DFT results

Calculations on H2 adsorbed on a full inhibitor layer of hexamethyldisilazane (bound by SiMe3(NHSiMe3) + H* → SiC3H9* + SiC3H11N; 0.7 per nm²) on methylated amorphous SiO2 (a model of SiOCH), with 2.8 Si-CH3 and 1.4 OH per nm² (1.45 nm² cell) with r2SCAN+rVV10 (remark: one patch of a glass that a learned potential made; the slab may have a lower form) yield an adsorption-induced dipole moment per cell, positive if its positive end points away from the surface of 0.02 e Å, a ΔE_ZPE of adsorption of 0.05 eV and a harmonic ΔS of adsorption at 250 °C and 1 bar of -73 J/(mol K).